Compound, Symmetry, System, Theory, Result, expt.
B3As2Sb, Imm2, -2.4% biaxial strain in the (010) plane, HSE06, computed minimum vertical band gap 1.631 eV, -
Sc2TiGaC, P4/mmm, -, HISS, incompressibility 132 GPa, -
Ta2NbWO6, R3, -, PET-OMAD-S (machine-learned potential), lowest q = 0 optical phonon frequency ν_opt (minus sign if imaginary) 152.8 cm-1, -
zinc selenide (ZnSe), P63/mmc, -, LDA, formation enthalpy -0.39 eV per atom, ZnSe (F-43m): formation enthalpy -163 kJ/mol (298 K)
Nb3PtN, Pmmm, -, PBEsol, V/N 14.5 Å3/atom, -
2H-tungsten diselenide, -, +2.25% shear strain between [1-100] and [11-20], LDA, lowest q = 0 optical phonon frequency ν_opt (minus sign if imaginary) 25.01 cm-1, -
ordered AgAlSe0.5S1.5, C2, -, r2SCAN, maximum zone-centre phonon frequency ω_max of the modelled cell 437.4 cm-1; formation energy referenced to the I-42d phases of AgAlSe2 and AgAlS2 3.283 meV atom⁻¹, -
Ba4Au, Pm-3m, -, WC, average DOS within approximately ±0.2 eV of the Fermi level 0.898 states/eV per atom, -
MgAg3, Pmmm, -, SevenNet-0 (machine-learned potential), formation enthalpy -0.14 eV per atom, -
tantalum pentoxide (Ta2O5), C2/m, -, r2SCAN, incompressibility 69 GPa, -
beryllium selenide (BeSe), P4/nmm, -1% uniaxial strain along [100], LDA, V/N 17.5 Å3/atom, -
CaGaAsO, P63mc, -, SevenNet-0 (machine-learned potential), elastic constant C44 22.58 GPa; isotropic Poisson ratio (VRH) 0.275; longitudinal wave velocity of the polycrystalline aggregate 4.377 km/s; shear sound speed (polycrystalline) 2.440 km/s; Debye temperature (elastic) 299.4 K, -